Calculated properties

Q: What does DFT (PBEsol) give for a (010) slab of LuNi intermetallic (#62) (8.0 Å thin film)?
A: The surface energy is 1.6 J/m^2.